Calculated properties

bare amorphous Al2O3, etch step COF2(g) → COF (on 1 Al and 1 O) + F (on 1 Al), with the surface's O-Al parted (COF2 breaking its C-F bond), 1.11 nm² cell / rev-vdW-DF2//r²SCAN+rVV10 (remark: not checked against measurements; one patch of a glass that a learned potential made; the adsorbed state is a chemically bound adduct; the path starts from an adduct) / energy of adsorption before reaction (negative = favourable): -1.51 eV
HfZrO4 (space group Pc), F on O's site next to N on O's site, polar orthorhombic phase, Hf and Zr in alternate (001) planes, charge -1, spin 1/2, on the O site with 1 Hf and 2 Zr at a mean 2.11 Å and the O site with 2 Hf and 2 Zr at a mean 2.19 Å, about C1 symmetry, nucleus: F with 2 Zr at 2.17 to 2.33 Å and 1 Hf at 2.25 Å, part of the defect, 2.17 Å from the atom with the most spin / DFT-HSE06 (remark: in a test radical the isotropic part was over 25% off the all-electron value) / principal value of A(¹⁹F) with the smallest magnitude: -12.1 MHz / principal value of A(¹⁹F) with the second-largest magnitude: -13.0 MHz / principal value of A(¹⁹F) with the largest magnitude: 13.9 MHz / core-polarization contribution to the isotropic ¹⁹F hyperfine constant: -2.16 MHz
amorphous gallium-zinc oxide (5:1 Ga:Zn), Zn atom (neighbours O at 1.88, 1.91 and 2.03 Å; nearest metal Ga at 3.14 Å; 2.59 Å from the defect) at an O vacancy (charge +2; the missing O was bonded to 2 Ga and 1 Zn; nearest metals Ga at 2.1 Å, Ga at 2.5 Å, Zn at 2.6 Å, Ga at 2.9 Å and Ga at 3.3 Å) / LAK on r²SCAN geometries (remark: such values missed their lab check; a learned potential made the glass; includes a lasting rearrangement of the glass) / ⁶⁷Zn quadrupole coupling C_Q (eQV_zz/h): 42.8 MHz / quadrupole asymmetry parameter η: 0.66
amorphous In-Ga-Zn oxide (In:Ga:Zn = 1:3:6), Zn atom (bonded to 4 O at 1.92 to 2.16 Å), defect-free, quenched sample 5 / HSE06 on r²SCAN geometries (remark: such values missed their lab check; a learned potential made the glass) / ⁶⁷Zn quadrupole coupling C_Q (eQV_zz/h): 32.2 MHz
the reaction Ni(CH3C(O)CHC(CH2)O)* → Ni* + CH3C(O)CHC(CH2)O* on Ni/Si-terminated NiSi(010) (axes b < a < c) / rev-vdW-DF2 / transition-state Ni–O bond length for the bond being broken: 2.28 Å / magnitude of the imaginary frequency at the transition state in the rigid-slab approximation: 47 1/cm / net Bader charge on the adsorbate in the activated complex: -1.62 e / ZPE difference between transition state and initial state: -0.01 eV
zinc-blende GaAs (space group F-43m), Zr on Ga's site, in its lowest form at each charge / DFT-HSE06 / (+/0) defect level above the top of the valence band: 1.03 eV / pressure coefficient of the (+1/0) transition level relative to the valence band maximum: -4 meV/GPa / shift per unit pressure of the (+1/0) trap depth measured from the conduction band edge, E_C − E_T: 121 meV/GPa
parallel bilayer of Sb2Te3 in AbCaB AbCaB stacking, sites lettered from the bottom, anions in capitals / rev-vdW-DF2 (remark: not checked against measurements) / calculated band gap: 0.46 eV
the reaction MoOCl3* → MoCl3* + O* on Mo(110) precovered with 14.3 Al per nm², 1.12 nm² cell / harmonic transition-state theory on r²SCAN+rVV10//rev-vdW-DF2 (remark: the same calculation in rev-vdW-DF2 missed its lab check on clean surfaces' barriers; may be too fast, as any rise to the separated fragments isn't counted; further bonds break past the saddle) / log10 of the probability of reaction per surface impingement from the gas at 300 °C: 0.0
gaseous SbF2Cl, name: chlorodifluoroantimony / binary-encounter-Bethe (BEB) theory on G0W0 levels//ωB97X-D3(BJ) (remark: not checked against measurements) / rate coefficient for ionization by electron impact (Maxwell–Boltzmann distribution, k_BT_e = 2 eV): 1e-16 m³/s / rate coefficient for ionization by electron impact (Maxwell–Boltzmann distribution, k_BT_e = 3 eV): 1.1e-15 m³/s / rate coefficient for ionization by electron impact (Maxwell–Boltzmann distribution, k_BT_e = 5 eV): 9.1e-15 m³/s / rate coefficient for ionization by electron impact (Maxwell–Boltzmann distribution, k_BT_e = 10 eV): 5.5e-14 m³/s
hexagonal GaN, rhenium substitutional on gallium, charge +2, 2 unpaired electrons, no free-carrier scattering, 1e20 defects/cm³, averaged over directions / HSE06 (partly with r²SCAN force constants) + T-matrix and Boltzmann transport (remark: the same calculation in r2SCAN missed its lab check on dopants that give free carriers; the defect's scattering is probably a little low; leaves out scattering by the defect's spin or reorientation; from a small supercell, whose images affect the defect strongly) / lattice thermal conductivity at 300 K with a boundary scattering length of 20 nm: 15.2 W m⁻¹ K⁻¹ / lattice thermal conductivity at 300 K with a boundary scattering length of 100 nm: 29.4 W m⁻¹ K⁻¹ / lattice thermal conductivity at 300 K with a boundary scattering length of 1000 nm: 48.9 W m⁻¹ K⁻¹
polar Pca2₁ ZrO₂ containing Er on 6.25% of cation sites together with compensating O-site vacancies on 1.56% of O sites, (001) film at -2% biaxial strain, one quasi-random Zr30Er2O63 cell, uniform polarization reversal with oxygen crossing the cation planes, through Pbcm / DFT-PBEsol (remark: the same calculation in r2SCAN+rVV10 missed its lab check; real films switch at far lower fields) / forward intrinsic coercive field (maximum-slope estimate from the switching path): 17.3 MV/cm / intrinsic E_c from the steepest slope of the path (backward): 16.3 MV/cm
an O vacancy with added 2 F near the interface of monoclinic HfO2(001) on amorphous SiO2, 0.6 Å into the amorphous SiO2 from interface 1 / DFT-HSE06 (remark: one site in one model; this method missed its lab check) / a_iso (177Hf, atom with the most spin, q = -1): -46.9 MHz
RuF₅(ads) → RuF₄(ads) + F(ads) on RuAl(100) (Al termination, H precoverage 14.9 nm⁻²), 1.07 nm² cell / harmonic transition-state theory on RPBE//rev-vdW-DF2 (remark: the layer rearranges into a higher form than its reference, and a lower one may exist; any barrier to entering the layer is left out; may be too fast, as any rise to the separated fragments isn't counted) / decadic logarithm of the reactive sticking coefficient at 300 °C in the absence of blocking by the layer: 0.0
clean Si₀.₅Ge₀.₅(100)-p(2×2) with buckled dimers, Cl atom (in Cl3Ti; bonded to Ti, and to Si of the surface; one of 2 alike) of reacted TiCl4 (split into Cl3Ti (on Ge and Si) and Cl (on Si)), coverage 0.82 per nm² / PBEsol ΔSCF on r²SCAN+rVV10 geometries (remark: its lab check passed, but had no case like this; one random arrangement of the alloy; other products may be lower) / Cl 2p3/2 binding energy (referenced to the vacuum level of the adsorbate-free surface, calibrated to one measured line): 204.47 eV
amorphous Si₃N₄ with surface concentrations [F] = 4.3 nm⁻² and [NH] = 4.3 nm⁻², etch step (*N)2(*NH)SiF + HF(g) + HF(g) → (*N)2SiF2···*NH2 + HF(g) (HF adding across the Si-N back bond (to *NH), with a second HF as the proton's relay), at the Si that starts bonded to F at 1.59, N at 1.69, N at 1.80 and N at 1.84 Å, 1.16 nm² cell / HSE06-D3(BJ)//r²SCAN+rVV10 (remark: not checked against measurements; one patch of a glass that a learned potential made; one site of one small amorphous model; the surface is metastable, as it has a lower form) / simultaneous adsorption energy of both reactant molecules (below zero when bound): -1.07 eV
Pt_Ta in a-Ru₃₇Ta₃₇N₂₆, mean over sites / PBEsol on r²SCAN geometries (remark: not checked against measurements; a learned potential made the glass; only 2 sites gave a value; sites were chosen for an easy hop of the host's atom) / binding energy with an adjacent tantalum vacancy, positive when binding is favorable: -0.08 eV / activation barrier for a jump into an adjacent vacant Ta site: 0.78 eV / ΔQ relative to Ta self-diffusion (ΔE_m − E_b, vacancy mechanism, E_b > 0 for attraction): -0.69 eV
4H-SiC, aluminum substitutional on silicon adjacent to an aluminum substitutional on silicon, 4H polytype, charge 0, spin 1, on the quasi-cubic site of Si and the quasi-cubic site of Si, about Cs symmetry, nucleus: Si with 4 C at 1.86 to 1.90 Å, 3.75 Å from the atom with the most spin / r²SCAN on HSE06 geometries (remark: the ground state is unsure; probably depends on the cell's size) / spin density integrated over the atom's Voronoi cell: 0.004 electrons
amorphous 3:2:1 indium-gallium-zinc oxide, O atom (bonded to 2 In, 1 Ga and 1 Zn; 2.95 Å from the defect) at an O vacancy holding one H (charge -1; as H on metal; the missing O was bonded to 2 In and 1 Ga; nearest metals Ga at 1.9 Å, In at 2.3 Å, In at 2.3 Å, In at 3.3 Å and In at 3.5 Å) / DFT-r2SCAN (remark: such values missed their lab check; a learned potential made the glass; it may ionize in a larger cell; metals trap two of the electrons, and in HSE06 such forms are almost never as stable as charge +1) / ¹⁷O C_Q: 3.10 MHz / quadrupole asymmetry parameter η: 0.45
single chlorine atom on a suspended single-layer 1H-WSe₂ membrane with one selenium atom missing from its upper side, at the transition state for passing through / r²SCAN+rVV10 (remark: bonds of the sheet break open) / total spin magnetic moment: 1 μ_B
the reaction CHOH* → COH* + H* on Si-terminated HfSi(210) (axes b < c < a) / harmonic transition-state theory on optB88-vdW//rev-vdW-DF2 (remark: the same calculation in rev-vdW-DF2 missed its lab check on barriers) / log10 k_f(200 °C) in s⁻¹: 1.8 / log10 k_f(300 °C) in s⁻¹: 3.8 / log10 k_f(400 °C) in s⁻¹: 5.2 / log10 of the backward rate constant in site⁻¹ s⁻¹ at 300 °C and unit coverages: 7.0
amorphous Al3O3N, reaction Al-O + NH3 → Al-NH2 + H-O of one molecule with one Al-O bond, lowest found in a search over such bonds / r²SCAN on r²SCAN+rVV10 geometries (remark: the same calculation in r2SCAN+rVV10 missed its lab check on reaction energies; a learned potential made the glass; the search is unsure in glasses with a metal; the attacked bond doesn't fully break) / reaction energy relative to the gas-phase molecule and the pristine glass (negative = exothermic): 0.36 eV
wurtzite AlN, zinc substitutional on aluminum adjacent to a calcium substitutional on aluminum, charge -1, spin 1/2, about Cs symmetry, nucleus: N with 2 Al at 1.85 to 1.86 Å, 1 Zn at 2.03 Å and 1 Ca at 2.19 Å, with the most spin / r²SCAN on HSE06 geometries (remark: in a test radical the isotropic part was over 25% off the all-electron value) / ¹⁴N isotropic hyperfine coupling constant: 42.7 MHz / ¹⁴N anisotropic hyperfine constant b (A∥ = a + 2b): 32.8 MHz
RhAl (space group Pm-3m), Mg migration by the vacancy mechanism, on Rh's site, paired with a vacancy of Rh / DFT-r2SCAN / QTAIM charge of Mg in the ground-state configuration: 1.59 e / magnetic moment of Mg in the lowest-energy state: 0 μ_B / relaxation volume in the lowest-energy state: 1.3 Å³ / closest Mg-Al contact in the lowest-energy structure: 2.66 Å / closest Mg-Rh contact in the lowest-energy structure: 2.93 Å
A-type La₂O₃, nickel substitutional on lanthanum, net spin 5 μB at charge +2 and 4 μB at charge +1 / HISS (remark: the same atoms are lower as another defect; the spin is unsure; the host also self-traps holes; such values missed their lab check) / vertical absorption energy for exciting a valence band electron to the defect at charge +2: 2.39 eV